With hybrid DFT (HSE06), we obtain for PdSrTe in P63/mmc a calculated largest energy gap near the Fermi level of 0.524 eV and a calculated highest occupied to lowest unoccupied eigenvalue gap of 0.524 eV. Calculations on Ba2MgB2S6 in C2/m with MGGAC yield a CBM effective mass of 0.79 m0. Calculations on PdNi3TiSc3 in C2/c with DFT (PBEsol) yield an enthalpy of formation of -0.52 eV per atom. Calculations on a P substitutional on C (site 2 of 4) in Ti2Hf5C7 in C2/m (substitution level 1/21) with DFT (r2SCAN) yield a cell parameter a of 5.631 Å, a b of 3.250 Å, a lattice parameter c of 18.59 Å, an average bond length at the dopant site (6 nearest neighbors) of 2.457 Å and a volume change per atom of 2.079 %. Calculations on a neutral vacant P site (site 3 of 3) in Ga8P6AsSb in Amm2 (pure-element reservoirs, 32-atom supercell) with DFT (r2SCAN) yield a formation enthalpy of 3.79 eV. With DFT (r2SCAN), we obtain for a Mo substitutional on Ti in NiCo3Ti2 in R-3m (substitution level 1/8) an energy of substitution of -1.23 eV. Calculations on B substituting for Al in Sc3InAl2N6 in Pmmm (1 in 8) with DFT (r2SCAN) yield a cell parameter a of 3.092 Å, a b of 4.456 Å, a lattice parameter c of 9.436 Å, an average bond length at the dopant site (6 nearest neighbors) of 2.246 Å and a volume change per atom of 1.750 %. With SevenNet-l3i5 (machine-learned potential), we obtain for TaZr2Si2 in P4/mbm an enthalpy of formation of -0.81 eV per atom.